Computed values

| compound | symmetry | case | theory | remark | RPBE dissociative adsorption energy of NH3 (adjacent fragments) [eV] |
|---|---|---|---|---|---|
| CaNbN2 | R-3m | (10-14)-oriented surface | RPBE | on (10−14), N next to Ca, H to N | -0.46 |
| HfTi3N4 | Cmmm | (201)-oriented surface | RPBE | on (201), N next to Hf, H to N | -0.10 |
| Sr3Hg2Tl | Cmmm | (010) surface | RPBE | on (010), N nearest to Sr, H to Hg | -0.52 |
| CaCuSn3 | Cmmm | (131)-oriented surface | RPBE | on (131), N next to Ca and Sn, H to Ca and Cu | 0.49 |